Pt2 Sc1 Sr1 Zn1 in I-4m2, no. 119, (100) surface plane, 10.4 Å slab by HSE12s -> calculated band gap Eg 0.0 eV
Mg3Y3PdGa2 in P31m, neutral Mg-on-Ga antisite, 27-atom cell, from the pure elements by GGA-PBEsol -> ΔEf 1.9 eV